First-principles data

barium rhodate (BaRhO3) (Imma, orthorhombic), spin polarization neglected / r2SCAN / crystal density 7.40 g cm⁻³ / cohesive energy per atom 4.95 eV/atom / N(EF) 1.118 per eV per atom
anti-CdI2-type dititanium monoxide (P-3m1, trigonal) / PBE / crystal density 5.02 g cm⁻³ / energy relative to competing phases -31 meV/atom / cohesive energy per atom 6.36 eV/atom / N(EF) 0.34 per eV per atom [experiment: density = 5 g/cm³ (hexagonal, X-ray density)]
Cs2CoF6 (I4/mmm) / r2SCAN / crystal density 4.13 g cm⁻³ / cohesive energy per atom 3.84 eV/atom
ZnKP (R-3m, rhombohedral) / r2SCAN+rVV10 / crystal density 2.98 g cm⁻³ / energy relative to competing phases 114 meV/atom / cohesive energy per atom 2.52 eV/atom
BiNaSe2 (Fd-3m, cubic) / PBE / crystal density 5.88 g cm⁻³ / energy relative to competing phases -62 meV/atom / cohesive energy per atom 2.95 eV/atom [experiment: BiNaSe2 (NaCl type, disordered cations, Fm-3m): density = 6.4 g/cm³ (powder, pycnometer)]
Ag3K5F12 (P-1, triclinic) / r2SCAN / crystal density 3.74 g cm⁻³ / energy relative to competing phases 16 meV/atom
VNa3Cl6 (P2_1/c, monoclinic) / PBE / crystal density 2.35 g cm⁻³ / energy relative to competing phases 21 meV/atom / cohesive energy per atom 3.33 eV/atom
Bi3PbK2 (R-3m, rhombohedral) / r2SCAN / crystal density 7.01 g cm⁻³ / energy relative to competing phases -9 meV/atom / cohesive energy per atom 2.26 eV/atom / N(EF) 0.25 per eV per atom
VMo3O6 (R3) / r2SCAN+U / crystal density 6.25 g cm⁻³ / energy relative to competing phases 11 meV/atom
ZnLaGe (P6_3/mmc, hexagonal) / PBE / crystal density 6.55 g cm⁻³ / cohesive energy per atom 3.73 eV/atom / N(EF) 0.34 per eV per atom
SrNaP (P-62m, hexagonal) / LAK / crystal density 3.09 g cm⁻³ / energy relative to competing phases -75 meV/atom
CrPdKF6 (R3, rhombohedral) / r2SCAN+U / crystal density 3.86 g cm⁻³ / energy relative to competing phases 29 meV/atom
RbTbS2 (I4/mcm) / r2SCAN+rVV10 / crystal density 4.44 g cm⁻³ / energy relative to competing phases 284 meV/atom
V5Ga4 (P63/mcm) / PBE / crystal density 6.97 g cm⁻³ / energy relative to competing phases 23 meV/atom / cohesive energy per atom 4.34 eV/atom / N(EF) 0.51 per eV per atom
PtCuLa2O6 (P2_1/m, monoclinic) / r2SCAN / crystal density 8.36 g cm⁻³ / energy relative to competing phases -11 meV/atom / cohesive energy per atom 5.72 eV/atom
BaTl2Se2 (P-3m1, trigonal) / r2SCAN / crystal density 6.52 g cm⁻³ / energy relative to competing phases 12 meV/atom / cohesive energy per atom 3.47 eV/atom
gadolinium monotelluride (GdTe) (P-6m2, hexagonal) / r2SCAN / crystal density 7.75 g cm⁻³ / cohesive energy per atom 4.75 eV/atom / N(EF) 0.14 per eV per atom
CuFeTeSe (I212121) / r2SCAN / crystal density 5.74 g cm⁻³ / cohesive energy per atom 3.55 eV/atom
NbTi3C4 (I4/mmm, tetragonal) / r2SCAN / crystal density 5.66 g cm⁻³ / energy relative to competing phases -1 meV/atom / cohesive energy per atom 7.29 eV/atom / N(EF) 0.23 per eV per atom
MnBaS2 (Cmcm, orthorhombic) / r2SCAN+rVV10 / crystal density 4.27 g cm⁻³ / cohesive energy per atom 4.78 eV/atom [experiment: MnBaS2 (SrZnO2 type, Pnma): density = 4.11 g/cm³ (pycnometry)]
V2CrAsSe2 (Cmcm, orthorhombic) / r2SCAN / crystal density 6.01 g cm⁻³ / energy relative to competing phases 46 meV/atom / cohesive energy per atom 4.25 eV/atom / N(EF) 0.07 per eV per atom
TiFeF6 (P-1, triclinic) / r2SCAN+U / crystal density 3.36 g cm⁻³ / energy relative to competing phases -51 meV/atom
BiPtNa (P2_13, cubic) / r2SCAN / crystal density 8.90 g cm⁻³ / cohesive energy per atom 3.28 eV/atom / N(EF) 0.29 per eV per atom
KFeSn3O8 (Cm) / r2SCAN+U / crystal density 5.59 g cm⁻³ / energy relative to competing phases 9 meV/atom